Computed values

Q: What does rev-vdW-DF2 give for the reaction Mo(N(CH3)2)4* → Mo(N(CH3)2)3* + N(CH3)2* on Mo(110) precovered with 9.1 NH per nm² (simulation cell of 1.75 nm² in the surface plane) (remark: this method missed its lab check on clean surfaces' barriers; the barrier may be too high, as the path starts above the reactants' lowest state; the layer rearranges into a higher form than its reference, and a lower one may exist)?
A: The ETS relative to the gas-phase reactant is -0.62 eV and the ETS(covered) − ETS(clean), both relative to the gas phase is 3.34 eV.

Q: What does HSE06 on r²SCAN geometries give for an O atom (bonded to 3 In; 3.72 Å from the defect) at an O vacancy (charge +2; the missing O was bonded to 2 In and 1 Ga; nearest metals In at 2.3 Å, Ga at 2.4 Å, In at 2.4 Å, In at 2.7 Å and Ga at 3.5 Å) in amorphous In-Ga-Zn-O (In:Ga:Zn = 2:1:1) (remark: such values missed their lab check; a learned potential made the glass; includes a lasting rearrangement of the glass)?
A: The oxygen-17 quadrupolar coupling C_Q is 3.96 MHz.

Task: estimate the transition-state theory with Eckart tunneling on ωB97M-V//ωB97X-D3(BJ) result for the gas-phase ligand exchange Ir(CH2CHCHCH2)Cp + AlH3 → IrH(CH2CHCHCH2) + AlH2Cp (remark: not checked against measurements; in ωB97M-V at 300 °C it's limited by the products' separation, so only an upper bound; one step's saddle wasn't found in DFT).
Answer: log10 of the per-collision reaction probability at 100 °C in the high-pressure limit -20.5, log10 of the per-collision reaction probability at 200 °C in the high-pressure limit -15.6, log10 of the per-collision reaction probability at 300 °C in the high-pressure limit -12.5 and log10 of the per-collision reaction probability at 400 °C in the high-pressure limit -10.2

Task: estimate the HSE06 ΔSCF on r²SCAN+rVV10 geometries result for an N atom (bonded to 2 C and Si, and to Al of the surface; one of 2 alike) of intact adsorbed SiMe2(NMe2)2 on bare AlN(10-10) surface (at a coverage of 1.08/nm²) (remark: not checked against measurements; at best metastable, as a reacted form is lower).
Answer: N 1s binding energy shift relative to N bonded to 2 C and one Si in gas-phase SiMe2(NMe2)2 1.82 eV

Q: What does HSE06 + one-dimensional multiphonon theory give for a missing Ga atom in wurtzite GaN (total spin moment of 3 μB in the 0 charge state and 2 μB in the -1 charge state) (remark: the spin is unsure; the carrier changes its orbital on the way; from an extrapolated curve; other routes probably dominate; such values missed their lab check badly, and real capture can be far faster)?
A: The direct NMP electron capture cross section, 300 K, charge state 0 is 1.3e-22 cm², the direct NMP electron capture cross section, 150 K, charge state 0 is 1.7e-23 cm², the direct NMP electron capture cross section, 450 K, charge state 0 is 8.7e-22 cm², the Cn (300 K, direct multiphonon capture, defect charge q = 0 before capture) is 3.4e-15 cm³/s, the Eσ for electron capture near 300 K, initial charge state q = 0 is 0.11 eV and the hole capture cross section by direct multiphonon emission at 300 K for the defect in charge state -1 is 7.1e-19 cm².

Task: estimate the r²SCAN result for wurtzite-structure AlN containing 16.7 at.% calcium and 16.7 at.% tin relative to total cations (zero stress, one Al₃₂Ca₈Sn₈N₄₈ special quasirandom structure (SQS)) (remark: not checked against measurements).
Answer: a-axis lattice constant 3.280 angstrom and c-axis lattice parameter 5.233 angstrom

Task: estimate the r²SCAN result for an O–H defect pair (Oᵢ–Hᵢ) in zinc-blende Si₀.₅Ge₀.₅ (an ordered alloy, charge -1, Cs symmetry, local vibrational mode: the 4th highest of 8, a bend or wag of H across its bond to Si).
Answer: H→D isotope shift of the defect's harmonic vibrational frequency -216.7 cm⁻¹, ν(H)/ν(D) (harmonic, H → D at the defect) 1.380 and Δω_harm (²⁸Si→³⁰Si, one Si at 1.60 Å from defect H) -0.7 cm⁻¹

Q: What does PBEsol (partly with r²SCAN force constants) + T-matrix and Boltzmann transport give for a H substitutional in cubic diamond (C) (defect charge +1, H in a relaxed off-site position, scattering by free carriers excluded, 1e20 defects per cm³) (remark: the same calculation in r2SCAN missed its lab check on dopants that give free carriers; from a small supercell, whose images affect the defect strongly)?
A: The κL at 200 K is 1350 W m-1 K-1, the κL at 400 K is 522 W m-1 K-1 and the κL at 600 K is 416 W m-1 K-1.

Task: estimate the RPBE//rev-vdW-DF2 result for the (111) surface of Rh2Si (Pnma) (outer planes as cut: Rh/Rh/Rh/Rh at depths of 0.0/0.1/0.3/0.5 Å, axes: 5.5 × 3.9 × 7.4 Å) (remark: not checked against measurements).
Answer: electron work function 4.14 eV

Q: What does r²SCAN+rVV10 give for wurtzite Al₀.₇₅Sc₀.₂₅N containing 16.7 at.% lanthanum relative to total cations ((0001) film, biaxial strain ε = -3%, one Al₂₈Sc₁₂La₈N₄₈ quasirandom cell, no domain walls) (remark: not checked against measurements)?
A: The elastic stiffness constant C11 is 224 GPa, the elastic stiffness constant C12 is 142 GPa, the elastic stiffness constant C13 is 114 GPa, the elastic stiffness constant C33 is 265 GPa and the elastic stiffness constant C44 is 48 GPa.

Task: estimate the r²SCAN+rVV10 result for H adatom on clean Rh(111) (surface coverage 1.01 /nm²).
Answer: adsorbate net charge from Bader analysis -0.19 e, change in surface work function due to the adsorbate 0.02 eV and absolute Hirshfeld spin moment of the adsorbate 0.00 μ_B

Q: What does r²SCAN-D4//ωB97X-D3(BJ) give for the gas-phase dissociative ionization e⁻ + HfF4(C2H4) → HfF4 + C2H4⁺ + 2 e⁻ (remark: not checked against measurements)?
A: The minimum energy thermochemically required for the reaction at 0 K is 10.53 eV.

Q: What does harmonic transition-state theory on RPBE//rev-vdW-DF2 give for the loss of one O atom from adsorbed CCHC(C)CH(C)O to the Ru(10-11) surface, leaving CCHC(C)CHC* and O*?
A: The log10 of the forward rate constant in s⁻¹ at 200 °C is 10.7, the log10 of the forward rate constant in s⁻¹ at 300 °C is 11.2, the log10 of the forward rate constant in s⁻¹ at 400 °C is 11.5 and the log₁₀(k_−1/s⁻¹), reverse step, per site with θ = 1 for each reacting adsorbate, T = 300 °C is -4.2.

Q: What does r²SCAN give for the Cr interstitial in B-Ta₂O₅?
A: The r_min(Cr–O), charge state q = 0 is 1.97 angstrom.

Q: What does r²SCAN ΔSCF on HSE06 geometries give for a Hf atom (bonded to 7 O at 2.03 to 2.22 Å; 2.1 Å from the defect's centre; 6.1 Å into the amorphous HfO2 from the interface) at an O vacancy (charge +2; 4.4 Å into the amorphous HfO2 from the interface) in a stack of amorphous HfO2 on amorphous In3GaZn2O8 (remark: atoms' shifts narrowly missed their lab check; one small model of the interface; includes a wider rearrangement of the stack; atoms move off their sites; the defect has rebonded away from its first site; the frozen core made Hf's shifts 21% too large in test molecules)?
A: The ΔEB(Hf 4f) relative to the same atom in the defect-free system is 0.38 eV.

Q: What does ωB97M-V/SMD//B3LYP-D4 give for the aqueous oxidation of the Si-Si bond of SiH(OH)-SiH2 in the ring SiH(OH)(SiH2)4 (a cluster model of amorphous silicon) by peracetic acid (3 more waters included explicitly, 1 mol dm⁻³ etchant, oxidation proceeds stepwise) (remark: this method missed its lab check)?
A: The electronic energy change on forming the reactant complex from the isolated reactants is -46.8 kJ mol⁻¹, the electronic energy change from the separated reactants to the first transition state (forming the Si-O bond) is 3.1 kJ mol⁻¹, the electronic energy of the adduct intermediate relative to the separated reactants is -5.1 kJ mol⁻¹, the electronic energy of the second transition state relative to the separated reactants (Si-O forms, Si-Si breaks and O-O breaks) is 11.3 kJ/mol and the electronic energy of the post-reactive complex measured from the reactants at infinite separation is -579.3 kJ mol⁻¹.

Q: What does ωB97X-D3(BJ) give for gaseous InF(NH2)2 (name: diamidofluoroindium)?
A: The distance between the indium and fluorine atoms is 1.962 angstrom, the r(In-N) (center to ligand) is 1.999 angstrom, the bond angle ∠(F–In–N) is 113 ° and the nitrogen–indium–nitrogen angle is 135 °.

Task: estimate the PBEsol + defect scattering theory result for Hf at the Mo position in MoSi₂ (I4/mmm) (remark: not checked against measurements; only the initial slope, as a whole at.% may add far less; may not be converged with the cell's size).
Answer: orientationally averaged specific residual resistivity (dilute limit) 86.7 μΩ cm per at.%

Q: What does r²SCAN+rVV10//rev-vdW-DF2 give for the (10-10) surface of Ti5Si3 (P63/mcm) (outer planes as cut: Ti2/Si2/Si2/Ti2 at depths of 0.0/0.4/1.8/2.1 Å) (remark: not checked against measurements)?
A: The electron work function is 3.90 eV.
As measured, Ti5Si3 (P63/mcm) has a work function of 3.71 eV.

Task: estimate the ωB97M-V//PBE0-D3(BJ) result for the gas-phase reaction P(NiPr2)3 → P(NHiPr)(NiPr2)2 + propene (remark: not checked against measurements).
Answer: reaction enthalpy at 298 K 43.8 kJ mol⁻¹, ΔG (298 K, 1 bar) -19 kJ mol⁻¹, ΔG (500 K, 1 bar) -61 kJ mol⁻¹ and ΔG (700 K, 1 bar) -102 kJ mol⁻¹

Task: estimate the CCSD(T)//PBE0-D3(BJ) result for the gas-phase reaction AsH2(tBu) → As(tBu) + H2 (remark: not checked against measurements).
Answer: reaction enthalpy at 298 K 160.7 kJ mol⁻¹

Task: estimate the HSE06 ΔSCF on r²SCAN+rVV10 geometries result for a Si atom (bonded to 3 Cl and Si, and to O of the surface) of intact adsorbed Si2Cl6 on non-crystalline Al₂O₃ carrying 7.2 OH per nm² of surface (at a coverage of 0.90/nm²) (remark: its lab check passed, but had no case like this; one small patch, and a learned potential made the glass; the surface is metastable, as it has a lower form; a bond of the surface opens).
Answer: Si 2p3/2 core-electron binding energy (CEBE) from the adsorbate-free substrate's vacuum level on a scale anchored to one measured line 108.03 eV

Q: What does HSE06 + one-dimensional multiphonon theory give for a missing Hf atom in polar orthorhombic HfO₂ (Pca2₁) (net spin moment: 1 μB for charge -3, 0 μB for charge -4, metastable defect configuration for charge -4) (remark: one charge is never the lowest (negative U); the carrier changes its orbital on the way; from an extrapolated curve; other routes probably dominate; such values missed their lab check badly, and real capture can be far faster)?
A: The hole capture cross section by direct multiphonon emission at 300 K for the defect in charge state -4 is 6.8e-15 cm², the hole capture cross section by direct multiphonon emission at 150 K for the defect in charge state -4 is 1.1e-14 cm², the hole capture cross section by direct multiphonon emission at 450 K for the defect in charge state -4 is 5.2e-15 cm², the nonradiative hole capture coefficient at 300 K, direct multiphonon emission, for a centre initially in charge state -4 is 4.3e-08 cm³/s and the activation energy of the hole capture cross section near 300 K for charge state -4 is -0.02 eV.

Task: estimate the transition-state theory on rev-vdW-DF2//r²SCAN+rVV10 result for the reaction Hf(NMe2)4 → C8H23HfN4* + H* (by C-H scission; Hf(NMe2)4 = tetrakis(dimethylamido)hafnium) at a full inhibitor layer of (dimethylamino)trimethylsilane (bound by SiMe3(NMe2) → SiC5H14N* + ½ H2; 2.0 per nm²) on clean tungsten (110) surface (A = 1.48 nm², P = 10 Pa) (remark: not checked against measurements; an unconfirmed saddle; assumes that the H is carried off; the inhibitors move aside, over an unknown barrier; with estimated vibrations).
Answer: log10 of the site-normalized net reaction rate in s⁻¹ at 150 °C, with competing channels neglected -10.4, log10 of the site-normalized net reaction rate in s⁻¹ at 250 °C, with competing channels neglected -9.7 and log10 of the site-normalized net reaction rate in s⁻¹ at 350 °C, with competing channels neglected -9.2